{"compound": "yttrium diboride (YB2)", "space_group": "I4/mmm", "method": "HSE03", "frequency of the lowest Γ-point optical mode (negative values denote imaginary frequencies) [cm⁻¹]": 170.3}